{"compound": "MgZnO2 (Pmc21) with Ge on 6.25% of the Mg sites (1.3×10²¹ cm⁻³)", "system": "ordered alloy, periodic array of neutral dopants, at the undoped r2SCAN lattice, no spin-orbit coupling", "method": "TASK on r2SCAN geometries", "remark": "not checked against measurements; one dopant per cell can't show mixed charge states", "number of free carriers per dopant in the host's bands": 0.00}
{"compound": "selenium-doped 4H-SiC (P6_3mc) with [Se_Si] = 7.6×10²⁰ cm⁻³ (1.56% of that sublattice)", "system": "ordered neutral k-site dopants, 4 C neighbors, undoped-host lattice (r2SCAN), site sym. 3m, w/o SOC", "method": "LAK on r2SCAN geometries", "remark": "not checked against measurements; another form is close in energy, and other methods may prefer it; one dopant per cell can't show mixed charge states", "number of free carriers per dopant in the host's bands": 0.00}